Simulation summary

1. CH₃C(CH₂)CH₃ adsorbed on the Mo (111) facet: detailed balance with unit sticking on r²SCAN+rVV10//rev-vdW-DF2 (remark: the same calculation in rev-vdW-DF2 missed its lab check on binding energies) log10 of the desorption rate constant in s⁻¹ (200 °C) -0.1, log10 of the desorption rate constant in s⁻¹ (300 °C) 3.0, log10 of the desorption rate constant in s⁻¹ (400 °C) 5.1